When an F atom (bonded to Hf of the surface) of reacted SiF4 (split into F3Si (on Hf and O) and F (on Hf)) on fluorinated monoclinic HfO2(001), with 7.6 bridging F per nm² (coverage 0.95 per nm²) is calculated with HSE06 ΔSCF on r²SCAN+rVV10 geometries (remark: not checked against measurements; one of several forms of this termination; the surface is metastable, as it has a lower form; other products may be lower), the core-level F 1s binding-energy shift (relative to F bonded to Si in gaseous SiF4) is -4.71 eV.
We ran RPBE ΔSCF on r²SCAN+rVV10 geometries on an F atom (bonded to C; one of 6 alike) of intact adsorbed hexafluorobutadiene on bare Co(0001) (coverage 1.19 per nm²) (remark: not checked against measurements) and found that its core-level F 1s binding-energy shift (relative to F bonded to C in gaseous C4F6, a mean over 6 such atoms, after adding the adsorbate-free surface's work function) is -3.40 eV.